First-principles data

SiH₃CH₃(ads) on Mo(110) | optB88-vdW//rev-vdW-DF2 (remark: the same calculation in rev-vdW-DF2 missed its lab check on binding energies; some starts fell apart, so it may be short-lived) | harmonic free energy of adsorption at 10 Pa (200 °C) -0.70 eV | harmonic free energy of adsorption at 10 Pa (300 °C) -0.45 eV | harmonic free energy of adsorption at 10 Pa (400 °C) -0.20 eV
CHCOH(ads) on Ru(10-11) | r²SCAN+rVV10//rev-vdW-DF2 (remark: the same calculation in rev-vdW-DF2 missed its lab check on binding energies) | harmonic free energy of adsorption at 10 Pa (200 °C) -2.90 eV | harmonic free energy of adsorption at 10 Pa (300 °C) -2.63 eV | harmonic free energy of adsorption at 10 Pa (400 °C) -2.36 eV